compound  symmetry  method  result
RbAuSe  Pmma  DFT (r2SCAN)  mass density 6.16 g/cm3; energy relative to competing phases 9 meV atom⁻¹; cohesive energy 3.08 eV per atom
CrAsO4  I41md, no. 109  r2SCAN+U  mass density 5.51 g/cm3
RbCoGe2O6  R3  r2SCAN+rVV10  mass density 4.56 g/cm3; energy relative to competing phases 9 meV atom⁻¹; cohesive energy 4.93 eV per atom
cubic Laves phase LaPt2  -  DFT (PBE)  mass density 14.45 g/cm3; energy relative to competing phases 2 meV atom⁻¹; cohesive energy 6.17 eV per atom; electronic DOS g(E_F) 0.31 per eV per atom
RbCaSb  P4/nmm, no. 129  DFT (r2SCAN)  mass density 3.33 g/cm3; energy relative to competing phases -109 meV atom⁻¹; cohesive energy 2.79 eV per atom
L21 Cu2HfAl  -  DFT (r2SCAN)  mass density 9.45 g/cm3; cohesive energy 4.79 eV per atom; electronic DOS g(E_F) 0.28 per eV per atom
Cu2ZnTiSe4  I-42m  DFT (r2SCAN)  mass density 5.26 g/cm3; energy relative to competing phases 71 meV atom⁻¹; cohesive energy 3.72 eV per atom
IrIn4  Cmmm, no. 65  DFT (r2SCAN)  mass density 9.39 g/cm3; cohesive energy 3.46 eV per atom; electronic DOS g(E_F) 0.39 per eV per atom
ReGa2Ge  P42/mnm  DFT (PBE)  mass density 8.79 g/cm3; energy relative to competing phases -6 meV atom⁻¹; cohesive energy 4.28 eV per atom
BaMg2MnH8  P-3m1, no. 164  DFT (r2SCAN)  mass density 3.25 g/cm3; energy relative to competing phases -13 meV atom⁻¹; cohesive energy 2.66 eV per atom
Rb3HgF5  C2/c, no. 15  r2SCAN+rVV10  mass density 5.34 g/cm3; cohesive energy 3.34 eV per atom
Mg3SbAs  P21/m, no. 11  r2SCAN+rVV10  mass density 3.82 g/cm3; energy relative to competing phases 30 meV atom⁻¹; cohesive energy 2.87 eV per atom